Simulation summary

Within r²SCAN, titanium substituting for yttrium in YCo2Ga2 (space group No. 67) (1 of 6 replaced) is found to have a near-Fermi-level density of states (DOS, window half-width ≈ 0.4 eV) of 0.668 states/eV per atom.